Calculated properties

Crystal & Case & Theory & Remark & Infrared intensity per cell for polarization perpendicular to the surface [km/mol] \\
\hline
α-cristobalite SiO2(101) with a single-silanol density of 4.9 nm⁻² & band of the torsion of OH bonded to Si (mixed with the bend of OH bonded to Al; one mode per cell) at the reacting site before the step Al-O-H* + Hf(NMe2)4 → Al-O-Hf(NMe2)3* + HNMe2 (earlier: AlMe3 monomer binds at O-H and loses Me as CH4, then H2O replaces the grafted group's Me with OH, releasing CH4 (twice)), cell area 1.6 nm² & DFT (PBEsol) & not checked against measurements & 45 \\